{"formula": "PbBa₃O₅", "sg": "P-43m, No. 215", "xc": "MS1", "calculated E_gap [eV]": 0.92}
{"formula": "Sc₂BaS₃", "sg": "P-3m1, No. 164", "case": "(11-20)-oriented surface, 7.6 Å thick film", "xc": "optB88-vdW", "calculated E_gap [eV]": 0.00}
{"formula": "Pt5Cu4", "sg": "I4/mmm", "xc": "r2SCAN+D3(BJ)-ATM", "calculated E_gap [eV]": 0.00}
{"formula": "Ag3ZnIn8", "case": "(111) film, about 11 Å thick, with Al for the outermost In", "xc": "DFT (PBEsol)", "calculated E_gap [eV]": 0.00}